We ran GW (G0W0 from PBE) on cubic strontium fluoride (-0.5% biaxial strain in the (110) plane) and found that its computed direct band gap is 10.34 eV.

We ran LDA+U on orthorhombic Cu2InAlO4 [#44] (+1% biaxial strain in the (100) plane) and found that its computed direct band gap is 1.123 eV.

When Y2ScGaN4 [R3m] is calculated with PBE, the computed direct band gap is 1.361 eV.

When HfTiSnSiO8 [I-4m2] (at 12 GPa) is calculated with HSE06, the computed direct band gap is 4.775 eV.